{"formula": "DyGa2Pt", "sg": "Cmcm", "xc": "r²SCAN, harmonic", "lowest optical phonon at Γ (negative if imaginary) by r2SCAN [cm⁻¹]": 75, "highest phonon at Γ without the LO shift by r2SCAN [cm⁻¹]": 225, "lowest phonon among the waves that double the cell (negative if imaginary) by r2SCAN [cm⁻¹]": 50, "most imaginary phonon (negative, or 0 if there is none) by r2SCAN [cm⁻¹]": 0, "top of the phonon spectrum by r2SCAN [cm⁻¹]": 234, "mean phonon frequency by r2SCAN [cm⁻¹]": 131}
{"formula": "Hg2Cd2ZnTe5", "sg": "I-4m2", "xc": "r²SCAN+rVV10, harmonic", "lowest optical phonon at Γ (negative if imaginary) by r2SCAN [cm⁻¹]": 14, "highest phonon at Γ without the LO shift by r2SCAN [cm⁻¹]": 175, "lowest phonon among the waves that double the cell (negative if imaginary) by r2SCAN [cm⁻¹]": 13, "top of the phonon spectrum by r2SCAN [cm⁻¹]": 181}
{"formula": "ZnCN2", "sg": "I-42d", "xc": "r²SCAN, harmonic", "lowest optical phonon at Γ (negative if imaginary) by r2SCAN [cm⁻¹]": 57, "highest phonon at Γ without the LO shift by r2SCAN [cm⁻¹]": 2107, "lowest phonon among the waves that double the cell (negative if imaginary) by r2SCAN [cm⁻¹]": 50, "most imaginary phonon (negative, or 0 if there is none) by r2SCAN [cm⁻¹]": 0, "top of the phonon spectrum by r2SCAN [cm⁻¹]": 2233, "mean phonon frequency by r2SCAN [cm⁻¹]": 566}
{"formula": "AuBiY", "sg": "F-43m", "xc": "r²SCAN, harmonic", "lowest optical phonon at Γ (negative if imaginary) by r2SCAN [cm⁻¹]": 94, "highest phonon at Γ without the LO shift by r2SCAN [cm⁻¹]": 136, "lowest phonon among the waves that double the cell (negative if imaginary) by r2SCAN [cm⁻¹]": 9, "most imaginary phonon (negative, or 0 if there is none) by r2SCAN [cm⁻¹]": -25, "top of the phonon spectrum by r2SCAN [cm⁻¹]": 140}
{"formula": "Rh3Sn2", "sg": "P-3m1", "xc": "r²SCAN, harmonic", "lowest optical phonon at Γ (negative if imaginary) by r2SCAN [cm⁻¹]": 98, "highest phonon at Γ without the LO shift by r2SCAN [cm⁻¹]": 227, "lowest phonon among the waves that double the cell (negative if imaginary) by r2SCAN [cm⁻¹]": 39, "most imaginary phonon (negative, or 0 if there is none) by r2SCAN [cm⁻¹]": 0, "top of the phonon spectrum by r2SCAN [cm⁻¹]": 236, "mean phonon frequency by r2SCAN [cm⁻¹]": 153}
{"formula": "OPb2Zr6", "sg": "P4/mnc", "xc": "r²SCAN, harmonic", "lowest optical phonon at Γ (negative if imaginary) by r2SCAN [cm⁻¹]": 51, "highest phonon at Γ without the LO shift by r2SCAN [cm⁻¹]": 414, "lowest phonon among the waves that double the cell (negative if imaginary) by r2SCAN [cm⁻¹]": 25, "most imaginary phonon (negative, or 0 if there is none) by r2SCAN [cm⁻¹]": 0, "top of the phonon spectrum by r2SCAN [cm⁻¹]": 418, "mean phonon frequency by r2SCAN [cm⁻¹]": 159}
{"formula": "Hf4N5", "sg": "I4/m", "xc": "r²SCAN, harmonic", "lowest optical phonon at Γ (negative if imaginary) by r2SCAN [cm⁻¹]": 75, "highest phonon at Γ without the LO shift by r2SCAN [cm⁻¹]": 602, "lowest phonon among the waves that double the cell (negative if imaginary) by r2SCAN [cm⁻¹]": 52, "most imaginary phonon (negative, or 0 if there is none) by r2SCAN [cm⁻¹]": 0, "top of the phonon spectrum by r2SCAN [cm⁻¹]": 674, "mean phonon frequency by r2SCAN [cm⁻¹]": 342}
{"formula": "Al2LaPt3", "sg": "P6/mmm", "xc": "r²SCAN, harmonic", "lowest optical phonon at Γ (negative if imaginary) by r2SCAN [cm⁻¹]": 14, "highest phonon at Γ without the LO shift by r2SCAN [cm⁻¹]": 371, "lowest phonon among the waves that double the cell (negative if imaginary) by r2SCAN [cm⁻¹]": 28, "most imaginary phonon (negative, or 0 if there is none) by r2SCAN [cm⁻¹]": 0, "top of the phonon spectrum by r2SCAN [cm⁻¹]": 415, "mean phonon frequency by r2SCAN [cm⁻¹]": 166}
{"formula": "AsTe", "sg": "Fm-3m", "xc": "r²SCAN+rVV10, harmonic", "lowest optical phonon at Γ (negative if imaginary) by r2SCAN [cm⁻¹]": 148, "highest phonon at Γ without the LO shift by r2SCAN [cm⁻¹]": 148, "lowest phonon among the waves that double the cell (negative if imaginary) by r2SCAN [cm⁻¹]": 36, "most imaginary phonon (negative, or 0 if there is none) by r2SCAN [cm⁻¹]": 0, "top of the phonon spectrum by r2SCAN [cm⁻¹]": 162, "mean phonon frequency by r2SCAN [cm⁻¹]": 96}
{"formula": "CuCrP2Se6 (copper chromium selenophosphate)", "sg": "C2/c", "xc": "harmonic phonons (r²SCAN+rVV10, with PBEsol+U's Born charges)", "lowest optical phonon at Γ (negative if imaginary) by r2SCAN [cm⁻¹]": 18, "highest phonon at Γ without the LO shift by r2SCAN [cm⁻¹]": 491, "lowest phonon among the waves that double the cell (negative if imaginary) by r2SCAN [cm⁻¹]": 13, "most imaginary phonon (negative, or 0 if there is none) by r2SCAN [cm⁻¹]": 0, "top of the phonon spectrum by r2SCAN [cm⁻¹]": 493, "mean phonon frequency by r2SCAN [cm⁻¹]": 184}
{"formula": "AuKO", "sg": "I4/mmm", "xc": "r²SCAN, harmonic", "lowest optical phonon at Γ (negative if imaginary) by r2SCAN [cm⁻¹]": 39, "highest phonon at Γ without the LO shift by r2SCAN [cm⁻¹]": 555, "lowest phonon among the waves that double the cell (negative if imaginary) by r2SCAN [cm⁻¹]": 26, "most imaginary phonon (negative, or 0 if there is none) by r2SCAN [cm⁻¹]": 0, "top of the phonon spectrum by r2SCAN [cm⁻¹]": 569, "mean phonon frequency by r2SCAN [cm⁻¹]": 214}
{"formula": "Ge7Pb", "sg": "P-43m", "xc": "r²SCAN, harmonic", "lowest optical phonon at Γ (negative if imaginary) by r2SCAN [cm⁻¹]": 53, "highest phonon at Γ without the LO shift by r2SCAN [cm⁻¹]": 262, "lowest phonon among the waves that double the cell (negative if imaginary) by r2SCAN [cm⁻¹]": 42, "most imaginary phonon (negative, or 0 if there is none) by r2SCAN [cm⁻¹]": 0, "top of the phonon spectrum by r2SCAN [cm⁻¹]": 267, "mean phonon frequency by r2SCAN [cm⁻¹]": 168}
{"formula": "Ag3SiTe4", "sg": "I-42m", "xc": "r²SCAN, harmonic", "lowest optical phonon at Γ (negative if imaginary) by r2SCAN [cm⁻¹]": 31, "highest phonon at Γ without the LO shift by r2SCAN [cm⁻¹]": 328, "lowest phonon among the waves that double the cell (negative if imaginary) by r2SCAN [cm⁻¹]": 25, "most imaginary phonon (negative, or 0 if there is none) by r2SCAN [cm⁻¹]": 0, "top of the phonon spectrum by r2SCAN [cm⁻¹]": 328, "mean phonon frequency by r2SCAN [cm⁻¹]": 119}
{"formula": "rock-salt scandium monoselenide", "xc": "r²SCAN+rVV10, harmonic", "lowest optical phonon at Γ (negative if imaginary) by r2SCAN [cm⁻¹]": 244, "highest phonon at Γ without the LO shift by r2SCAN [cm⁻¹]": 244, "lowest phonon among the waves that double the cell (negative if imaginary) by r2SCAN [cm⁻¹]": 55, "most imaginary phonon (negative, or 0 if there is none) by r2SCAN [cm⁻¹]": 0, "top of the phonon spectrum by r2SCAN [cm⁻¹]": 246, "mean phonon frequency by r2SCAN [cm⁻¹]": 158}
{"formula": "Ba3MoO6", "sg": "P2_1/c", "xc": "r²SCAN, harmonic", "lowest optical phonon at Γ (negative if imaginary) by r2SCAN [cm⁻¹]": 55, "highest phonon at Γ without the LO shift by r2SCAN [cm⁻¹]": 754, "lowest phonon among the waves that double the cell (negative if imaginary) by r2SCAN [cm⁻¹]": -37, "most imaginary phonon (negative, or 0 if there is none) by r2SCAN [cm⁻¹]": -37, "top of the phonon spectrum by r2SCAN [cm⁻¹]": 754}
{"formula": "ScGe2 (scandium digermanide)", "sg": "Cmcm", "xc": "r²SCAN, harmonic", "lowest optical phonon at Γ (negative if imaginary) by r2SCAN [cm⁻¹]": 87, "highest phonon at Γ without the LO shift by r2SCAN [cm⁻¹]": 270, "lowest phonon among the waves that double the cell (negative if imaginary) by r2SCAN [cm⁻¹]": 62, "most imaginary phonon (negative, or 0 if there is none) by r2SCAN [cm⁻¹]": 0, "top of the phonon spectrum by r2SCAN [cm⁻¹]": 275, "mean phonon frequency by r2SCAN [cm⁻¹]": 165}